First-principles data

When Ru/Co(2 ML)/Rh(111) (single adatom, pseudomorphic film) is calculated with transition-state theory on RPBE with PBEsol's prefactor (remark: not checked against measurements; it's partly embedded in the top layer; functionals disagree on its spin; the added element's arrangement is assumed; the prefactor is assumed, and may be tenfold off), the rate constant k$_{ex}$(25 °C) per path for exchange with a surface atom is 11000 s⁻¹, the rate constant k$_{ex}$(100 °C) per path for exchange with a surface atom is 560000 s⁻¹, the rate constant k$_{ex}$(250 °C) per path for exchange with a surface atom is 5.1e+07 s⁻¹ and the rate constant k$_{ex}$(400 °C) per path for exchange with a surface atom is 6.2e+08 s⁻¹. We ran transition-state theory on PBEsol with r2SCAN+rVV10's prefactor on an isolated Au adatom on Cu(100) under 3% biaxial tensile strain (remark: not checked against measurements; the prefactor is assumed, and may be tenfold off) and found that its rate constant k$_{ex}$(25 °C) per path for exchange with a surface atom is 9.0 s⁻¹, its rate constant k$_{ex}$(100 °C) per path for exchange with a surface atom is 1700 s⁻¹, its rate constant k$_{ex}$(250 °C) per path for exchange with a surface atom is 700000 s⁻¹ and its rate constant k$_{ex}$(400 °C) per path for exchange with a surface atom is 1.9e+07 s⁻¹. When an isolated Al adatom on Ag(111) under 3% biaxial tensile strain is calculated with transition-state theory on PBEsol with r2SCAN+rVV10's prefactor (remark: not checked against measurements; the prefactor is assumed, and may be tenfold off), the rate constant k$_{ex}$(25 °C) per path for exchange with a surface atom is 2100 s⁻¹, the rate constant k$_{ex}$(100 °C) per path for exchange with a surface atom is 140000 s⁻¹, the rate constant k$_{ex}$(250 °C) per path for exchange with a surface atom is 1.8e+07 s⁻¹ and the rate constant k$_{ex}$(400 °C) per path for exchange with a surface atom is 2.5e+08 s⁻¹.